Computed values

low-pressure Mg3BN3, Cu-for-B substitution, 1-in-6 replacement | PBEsol+DMFT | largest persistent d-electron local moment in the paramagnet: 0.014 Bohr magnetons | maximum equal-time d-shell moment: 0.342 Bohr magnetons
Pd4Cu (Fmmm) | PBEsol+DMFT | largest persistent d-electron local moment in the paramagnet: 0.119 Bohr magnetons | maximum equal-time d-shell moment: 0.710 Bohr magnetons | effective mass enhancement: 1.179
2H-SnS2 (P-3m1, No. 164), Cr atom occupying a Sn lattice site (CrSn), 1 out of 9 | PBEsol+DMFT | largest persistent d-electron local moment in the paramagnet: 3.093 Bohr magnetons | maximum equal-time d-shell moment: 3.332 Bohr magnetons
L12 Pt3Ti (Pm-3m, No. 221), Ru atom occupying a Ti lattice site (RuTi), 1 out of 8 | PBEsol+DMFT | largest persistent d-electron local moment in the paramagnet: 1.896 Bohr magnetons | maximum equal-time d-shell moment: 2.239 Bohr magnetons
rhombohedral SnPdSe2 (R-3m, No. 166) | PBEsol+DMFT | largest persistent d-electron local moment in the paramagnet: 0.114 Bohr magnetons | maximum equal-time d-shell moment: 0.849 Bohr magnetons | effective mass enhancement: 1.131
tetragonal Ni9Mn2Sb (P4/mmm, No. 123), neutral antisite Sb on the Mn sublattice (SbMn), 48-atom simulation cell | PBEsol+DMFT | largest persistent d-electron local moment in the paramagnet: 3.467 Bohr magnetons | maximum equal-time d-shell moment: 3.640 Bohr magnetons
orthorhombic RhIr (Pmmn, No. 59) | PBEsol+DMFT | largest persistent d-electron local moment in the paramagnet: 0.100 Bohr magnetons | maximum equal-time d-shell moment: 1.292 Bohr magnetons | effective mass enhancement: 1.104
rhombohedral CoIr (R-3m, No. 166) | PBEsol+DMFT | largest persistent d-electron local moment in the paramagnet: 0.792 Bohr magnetons | maximum equal-time d-shell moment: 1.642 Bohr magnetons | effective mass enhancement: 1.962
monoclinic AuMnO3(100) surface (P21/m, No. 11), thickness t = 4.4 Å | PBEsol+DMFT (remark: not the ground state) | largest persistent d-electron local moment in the paramagnet: 3.848 Bohr magnetons | maximum equal-time d-shell moment: 3.938 Bohr magnetons
TaMnRuGa (F-43m), neutral Ta vacancy, 32-atom cell | PBEsol+DMFT | largest persistent d-electron local moment in the paramagnet: 3.314 Bohr magnetons | maximum equal-time d-shell moment: 3.520 Bohr magnetons
tetragonal Pb2Ru (P42/mnm, No. 136) | PBEsol+DMFT | largest persistent d-electron local moment in the paramagnet: 0.132 Bohr magnetons | maximum equal-time d-shell moment: 1.468 Bohr magnetons | effective mass enhancement: 1.170
rhombohedral CuPt2Co(11-20) surface (R3m, No. 160), thickness t = 5.3 Å | PBEsol+DMFT | largest persistent d-electron local moment in the paramagnet: 1.709 Bohr magnetons | maximum equal-time d-shell moment: 1.928 Bohr magnetons | effective mass enhancement: 3.418